La2MoO6 in I41/acd by r²SCAN -> density 5.78 g/cm3, formation energy with respect to competing phases -56 meV per atom, cohesion energy 6.57 eV atom⁻¹
KBaBiO4 in P4/nmm by r²SCAN+rVV10 -> density 6.22 g/cm3, formation energy with respect to competing phases 21 meV per atom, cohesion energy 4.32 eV atom⁻¹
ZrMnAl in Amm2 by r²SCAN -> density 5.55 g/cm3, formation energy with respect to competing phases 31 meV per atom, cohesion energy 4.59 eV atom⁻¹, density of states at the Fermi level 0.56 per eV per atom
1T-TiSe2 in P-3m1 by optB86b-vdW -> density 5.31 g/cm3, formation energy with respect to competing phases -32 meV per atom, density of states at the Fermi level 0.31 per eV per atom [measured: density 5.26 g/cm³ (hexagonal)]
InCrO3 in Pnma by r²SCAN+U+rVV10 -> density 6.84 g/cm3, formation energy with respect to competing phases 26 meV per atom
KAgZrS3 in Cmcm by r²SCAN+rVV10 -> density 4.11 g/cm3, formation energy with respect to competing phases 34 meV per atom, cohesion energy 4.57 eV atom⁻¹
Y2Se5O13 in P-1 by r²SCAN+rVV10 -> density 4.48 g/cm3, formation energy with respect to competing phases -5 meV per atom, cohesion energy 4.65 eV atom⁻¹
SrCu2Ga3 in P6/mmm by r²SCAN+rVV10 -> density 6.79 g/cm3, formation energy with respect to competing phases 40 meV per atom, cohesion energy 3.55 eV atom⁻¹, density of states at the Fermi level 0.26 per eV per atom